Calculated properties

r²SCAN predicts that InNiLa₂Mg (P4/mmm, No. 123) has a cell parameter a of 5.299 Å, a unit-cell parameter c of 5.000 Å, a theoretical density of 5.626 g cm⁻³, a ⟨dNN⟩ of 2.788 Å, a shortest La–X distance (X in the first shell) of 2.649 Å and a longest La–neighbour distance in the first coordination sphere of 2.649 Å.